clean Si(001)-2×1, band of the bend of SiH bonded to three Si (2 modes per cell) at the reacting site after the step SiH2Cl2(g) → SiHCl2* + H* (at the two atoms of one dimer (bare Si and bare Si)), 2.4 nm² cell | r2SCAN+rVV10 (remark: the product may have lower forms) | harmonic wavenumber of the band's lowest mode 612 cm-1 | harmonic wavenumber of the band's highest mode 620 cm-1